DFT results

Cu2ZnSnS4 (space group I-42m) (+1.5% uniaxial strain along [100]) was studied in r2SCANh, where its computed energy band gap equals 1.03 eV.